First-principles data

Calculations on Mg4ZnCdO6 (space group Pm) (-0.5% biaxial strain in the (001) plane) with PBEsol yield a CBM effective mass of 0.28 m₀.

Calculations on C5Si (space group P3m1, no. 156) ((0001) biaxial strain, ε = +1.5%) with PBE yield a CBM effective mass of 0.43 m₀.

With PBEsol, we obtain for AlScInN3 (space group Imm2) a CBM effective mass of 0.52 m₀.

Calculations on BaPbSn2O6 (space group Amm2, no. 38) ((001) biaxial strain, ε = -0.5%) with r2SCAN yield a CBM effective mass of 0.26 m₀.

Calculations on Sr2CaWO6 (space group Pmmn, no. 59) with PBEsol yield a CBM effective mass of 1.23 m₀.

With PBEsol, we obtain for high quartz (SiO2) ((11-20) biaxial strain, ε∥ = -3.6%, ε⊥ = 0) a CBM effective mass of 0.53 m₀. In the lab, SiO2 (amorphous) shows an electron mass of 0.5 m_e (film, tunnelling effective mass, thermally grown thin oxide, Fowler-Nordheim tunnelling).

Calculations on HfTiO4 (space group Pmn21) with vdW-DF-C09 (remark: doubtful) yield a CBM effective mass of 1.60 m₀.

With r2SCAN, we obtain for Si5Ge3 (space group P-43m) (at 2 GPa) a CBM effective mass of 0.32 m₀.

Calculations on Te2MoO9 (space group Cmmm) with LDA yield a CBM effective mass of 0.37 m₀.

Calculations on Mg3NH3 (space group Pm-3m) with PBEsol yield a CBM effective mass of 0.45 m₀.

With AM05, we obtain for defect chalcopyrite ZnGa2S4 ((001) biaxial strain, ε = +1%) a CBM effective mass of 0.23 m₀.

Calculations on beta-ZrNI ((0001) biaxial strain, ε = -1%) with rev-vdW-DF2 yield a CBM effective mass of 0.87 m₀.

Calculations on ordered YIn0.5Ga1.5N3 (space group P31m, no. 157) with PBE yield a CBM effective mass of 0.17 m₀.

Calculations on LiAsO3 (space group R-3c, no. 167) with GLLB-SC yield a CBM effective mass of 0.55 m₀.

With mBJ, we obtain for SrSnO2 (space group P4mm, no. 99) a CBM effective mass of 0.60 m₀.

With mBJ, we obtain for BaSrZr2O6 (space group Imm2) a CBM effective mass of 0.78 m₀.

With PBEsol, we obtain for ordered KBr0.5I0.5 (space group P4/mmm, no. 123) a CBM effective mass of 0.35 m₀.

With LAK, we obtain for Ba3ZrTi2O9 (space group Cmm2, no. 35) ((100) biaxial strain, ε = +1.6%) a CBM effective mass of 0.74 m₀.

With GLLB-SC, we obtain for rock-salt CaSe a CBM effective mass of 0.41 m₀.

Calculations on Cs6OBr4 (space group R-3c, no. 167) ((10-10) biaxial strain, ε = -0.75%) with PBEsol yield a CBM effective mass of 0.36 m₀.

With r²SCAN+rVV10, we obtain for BN (space group Fmm2, no. 42) ([010] axis strained uniaxially by -2%) a CBM effective mass of 0.45 m₀.

Calculations on MgZn5STe5 (space group P3m1, no. 156) with PBEsol yield a CBM effective mass of 0.15 m₀.

With MS2, we obtain for ScGa2AlO6 (space group R3, no. 146) ((0001) biaxial strain, ε = -0.75%) a CBM effective mass of 0.37 m₀.

Calculations on InGa5P3As3 (space group Cm, no. 8) ((001) biaxial strain, ε = -1.5%) with PBEsol yield a CBM effective mass of 0.10 m₀.

With mBJ, we obtain for LiLaTi2O6 (space group I-42m, no. 121) (pressurized to 6 GPa) a CBM effective mass of 0.97 m₀.

Calculations on cubic CsPbBr3 (space group Pm-3m, no. 221) (+1.6% uniaxial deformation along [111], cell otherwise fixed) with r2SCAN yield a CBM effective mass of 0.23 m₀.

With r2SCAN, we obtain for ordered Mg0.8Zn0.2O (space group R-3m, no. 166) a CBM effective mass of 0.39 m₀.

Calculations on HgCd3S4 (space group P3m1) (on the lattice of HgZn3S4) with PBE yield a CBM effective mass of 0.11 m₀.

With LDA, we obtain for ordered NaPbCl1.5I1.5 (space group P-4m2, no. 115) a CBM effective mass of 0.37 m₀.

With PBEsol, we obtain for ordered Hf0.25Zr0.5Ti0.25O2 (space group Pm, no. 6) (+3.6% uniaxial deformation along [100], cell otherwise fixed) a CBM effective mass of 1.21 m₀.

With PBE, we obtain for Ge4SSe2Te (space group Cm) a CBM effective mass of 0.23 m₀.

With mBJ, we obtain for BaPbZr2O6 (space group Pmm2) (remark: doubtful) a CBM effective mass of 0.80 m₀.